Computed values

a parallel bilayer of GaSe-type AlTe sliding from AbbA BccB to AbbA CaaC stacking, sites lettered from the bottom, anions in capitals by LDA (remark: not checked against measurements) → C11 component of the monolayer's 2D stiffness tensor 62.0 N/m, C12 component of the monolayer's 2D stiffness tensor 15.0 N/m